DD-PBE0 on HSE06 geometries predicts that Ga on Zr's site in monoclinic ZrO2 in P21/c (charge +2, spin 3/2, about C1 symmetry, nucleus: Ga with 5 O at 1.87 to 2.17 Å, part of the defect, 2.17 Å from the atom with the most spin) (remark: a lower, rearranged state exists) has a ⁶⁹Ga quadrupole coupling constant of -25.9 MHz and a ∫(ρ↑ − ρ↓) dV over the atom's Voronoi cell of -0.011 electrons. HSE06 predicts that a defect pair of fluorine replacing nitrogen and arsenic replacing nitrogen in wurtzite GaN (charge +1, spin 1/2, about C1 symmetry, nucleus: Ga with 3 N at 1.92 to 1.94 Å, 2.9 Å from the atom with the most spin) (remark: this charge is never the stable one) has a ⁶⁹Ga quadrupole coupling constant of 62.4 MHz, an electric field gradient asymmetry parameter of 0.11, a ∫(ρ↑ − ρ↓) dV over the atom's Voronoi cell of 0.155 electrons, a s-projected spin magnetization within the atom's PAW sphere of 0.019 electrons, a PAW-sphere p spin population of the atom of 0.058 electrons and an atomic d spin population ρd (PAW sphere) of 0.012 electrons. PBEsol on HSE06 geometries gives a defect pair of fluorine replacing oxygen and beryllium replacing gallium in monoclinic Ga2O3 (charge +1, spin 1/2, on the Ga site with 4 O at a mean 1.84 Å and the O site with 3 Ga at a mean 1.91 Å, about C1 symmetry, nucleus: Ga with 4 O at 1.83 to 1.87 Å, 3.25 Å from the atom with the most spin) a ⁶⁹Ga quadrupole coupling constant of 20.1 MHz and a ∫(ρ↑ − ρ↓) dV over the atom's Voronoi cell of -0.001 electrons. r2SCAN on HSE06 geometries predicts that a defect pair of titanium replacing hafnium and gallium replacing hafnium in ordered Hf0.5Zr0.5O2 in Pc (polar orthorhombic phase, Hf and Zr in alternate (001) planes, charge 0, spin 1/2, about C1 symmetry, nucleus: Ga with 4 O at 1.90 to 1.97 Å, part of the defect, 2.81 Å from the atom with the most spin) (remark: a lower, rearranged state exists) has a ⁶⁹Ga quadrupole coupling constant of 22.5 MHz and a ∫(ρ↑ − ρ↓) dV over the atom's Voronoi cell of -0.001 electrons.